Computed values

With r2SCAN+U and HSE06, we obtain for NiRhTaO6 in P42nm a highest LO frequency of the IR-active modes of 819 cm⁻¹.
Calculations on Ni$_3$Cs$_4$F$_{10}$ in Cmce, #64 with r2SCAN+U and HSE06 yield a highest LO frequency of the IR-active modes of 482 cm⁻¹.
Calculations on spinel magnesium indium oxide in Fd-3m, #227 with r²SCAN yield a highest LO frequency of the IR-active modes of 615 cm⁻¹.
With r2SCAN and HSE06, we obtain for CrPtLaO$_6$ in P-31c, #163 a highest LO frequency of the IR-active modes of 681 cm⁻¹.
Calculations on Nb$_2$BaF$_{12}$ in P1, #1 with r²SCAN yield a highest LO frequency of the IR-active modes of 730 cm⁻¹.
With r2SCAN and r2SCAN+rVV10, we obtain for Mg$_5$BaSb$_4$ in P-3m1, #164 a highest LO frequency of the IR-active modes of 258 cm⁻¹.
Calculations on MgSrBaAsP in Cmc2$_1$, #36 with r2SCAN and r2SCAN+rVV10 yield a highest LO frequency of the IR-active modes of 342 cm⁻¹.
With r2SCAN and r2SCAN+rVV10, we obtain for ZnSeO$_3$·H$_2$O in P2$_1$/c, #14 a highest LO frequency of the IR-active modes of 3575 cm⁻¹.
Calculations on Ba2CoGe2O7 in P-421m with r2SCAN+U and HSE06 yield a highest LO frequency of the IR-active modes of 848 cm⁻¹.
With PBEsol+U, we obtain for OsY$_2$NaO$_6$ in P2$_1$/c, #14 a highest LO frequency of the IR-active modes of 700 cm⁻¹.
With r2SCAN and r2SCAN+rVV10, we obtain for PdTeI$_2$ in P-1, #2 a highest LO frequency of the IR-active modes of 205 cm⁻¹.
Calculations on MoInO$_4$F in C2/m, #12 with r²SCAN yield a highest LO frequency of the IR-active modes of 1008 cm⁻¹.
With r2SCAN+U and HSE06, we obtain for MnYF$_7$ in P2$_1$/c, #14 a highest LO frequency of the IR-active modes of 729 cm⁻¹.
With r²SCAN, we obtain for Ruddlesden–Popper Sn$_2$Ba$_3$O$_7$ a highest LO frequency of the IR-active modes of 687 cm⁻¹.
With r²SCAN, we obtain for ScLa$_3$O$_6$ in Cmc2$_1$, #36 a highest LO frequency of the IR-active modes of 647 cm⁻¹.
With r²SCAN, we obtain for tetragonal magnesium cobalt hydride a highest LO frequency of the IR-active modes of 1971 cm⁻¹.